{"formula": "an O vacancy with added F near the interface of amorphous HfO2 on amorphous Al2O3", "case": "0.1 Å into the amorphous Al2O3 from interface 1", "xc": "HSE06", "remark": "one site in one model", "length of the F atom's shortest bond, to Al (charge state +1) [Å]": 1.823, "intrinsic atomic orbital (IAO) charge of the F atom (charge state +1) [e]": -0.48}